Formula & Symmetry & Functional & Volume per atom [Å^3/atom] \\
\hline
PtNi3Cu2Al4 & P3m1, no. 156 & PET-OMat-S (machine-learned potential) & 14.0 \\
Ca2ZnF6 & Immm, no. 71 & DFT-PBEsol & 12.3 \\